Task: estimate the PBE result for the (10-10) surface plane of WMo2 (#164) (d_slab = 11.5 Å).
Answer: work function 4.04 eV

Q: What does PBEsol give for the (10-10) surface of PtFe (R-3m) (6.3 Å film)?
A: The work function is 5.04 eV.